amorphous Si$_3$N$_4$ surface terminated with 4.3 NH$_2$ and 4.3 NH per nm², etch step (*N)3Si(OH) + H2O(g) → (*N)2Si(OH)2 + *NH (H2O breaking the Si-N back bond), Si site with initial bond lengths Si-O 1.65 Å and Si-N 1.74, 1.75, 1.77 Å, breaking the 1.77 Å bond, 1.16 nm² cell
functional: r²SCAN+rVV10
remark: its edge-sharing tetrahedra may be unusually reactive; one patch of a glass that a learned potential made; one site of one small amorphous model; the surface is metastable, as it has a lower form
ΔZPE of reaction, from isolated reactants to product: 0.15 eV